Simulation summary

| crystal | space group | method | calculated energy band gap [eV] |
|---|---|---|---|
| NbSCl | R3m | hybrid DFT (HSE06) | 1.30 |